First-principles data

Formula  Symmetry  Case  experiment  Method  Remark  Result
Zr-Rh-Ga compound Zr4RhGa  I422, tetragonal  (100)-oriented surface, 16.6 Å slab  -  DFT (LDA)  -  D(E) averaged from about 0.2 eV below to about 0.2 eV above E_F 1.041 states/eV per atom
RbCaCl3  R3c  (11-20) surface, 3.8 Å film  -  PBEsol+D3  -  computed band gap 4.81 eV
molybdenum cobalt nickel silicide MoCoNi2Si5  I-4m2, tetragonal  (100)-oriented surface, 5.6 Å slab  -  HISS  -  D(E) averaged from about 0.2 eV below to about 0.2 eV above E_F 0.397 states/eV per atom
Sn2Ge3Si3  Amm2, orthorhombic  neutral Va_Sn center, 32-atom simulation cell, with respect to the elemental phases  -  DFT (LDA)  doubtful: it includes the strain energy of another functional's geometry  E_f 2.08 eV
Au3Al3SeS5  Cm, monoclinic  -  -  DFT-r2SCAN  -  formation enthalpy -0.83 eV atom⁻¹
Ba-Ca-Ag compound Ba4CaAg  P4/mmm, tetragonal  (110)-oriented surface, 11.6 Å slab  -  DFT-r2SCAN  -  D(E) averaged from about 0.2 eV below to about 0.2 eV above E_F 1.290 states/eV per atom
Rh-Cu-Al compound Rh14CuAl  P4/mmm, tetragonal  neutral Al_Rh center (site 3 of 5), 32-atom simulation cell, with respect to the elemental phases  -  DFT-HSE06  doubtful: it includes the strain energy of another functional's geometry  E_f -1.97 eV
BaWO4  P21/m  -  -  DFT-HSE06  -  mean atomic volume 15.2 Å3/atom
Ga4Al2P4SbAs  Cmmm, orthorhombic  -  -  DFT (LDA)  -  D(E) averaged from about 0.4 eV below to about 0.4 eV above E_F 0.456 states/eV per atom
CdAl2SnO6  P-3m1  -  -  PBEsol0  -  computed largest gap near E_F 0.979 eV; computed gap between the highest occupied and lowest unoccupied levels 0.979 eV
Ca-Zn-Al compound CaZnAl  C2/m, monoclinic  neutral Zn_Al center, simulation box of 36 atoms  -  DFT-r2SCAN  -  D(E) averaged from about 0.4 eV below to about 0.4 eV above E_F 0.428 states/eV per atom
ScSbSe2Te  Cm, monoclinic  nanosheet, 2-layer  -  N12  doubtful  E_vac − E_VBM 3.73 eV
barium strontium sulfide Ba2SrS3  P-3m1, trigonal  -  -  DFT-PBEsol  -  formation enthalpy -2.17 eV atom⁻¹
lanthanum rhodium zinc silicide LaRh2ZnSi  P4/nmm, tetragonal  neutral Va_Si center, 30-atom simulation cell, with respect to the elemental phases  -  r2SCAN+rVV10+SOC  doubtful: it includes the strain energy of another functional's geometry  E_f 3.75 eV
Co-Pt-Cu compound Co3Pt4Cu  P4/mmm, tetragonal  -  -  MACE-MPA-0 (machine-learned potential)  -  modulus of rigidity (Hill average) 97.39 GPa; Young's modulus (Voigt–Reuss–Hill average) 254.8 GPa; stiffness matrix element C11 396.1 GPa; stiffness matrix element C12 106.9 GPa; stiffness matrix element C13 176.3 GPa; stiffness matrix element C33 286.1 GPa
copper aluminum sulfide CuAlS2  P-4m2, tetragonal  Zn_Cu center, 1 of 16 replaced  undoped CuAlS2 (chalcopyrite, I-42d): band gap = 3.49 eV  DFT-HSE06  -  computed largest gap near E_F 2.673 eV; computed gap between the highest occupied and lowest unoccupied levels 0.000 eV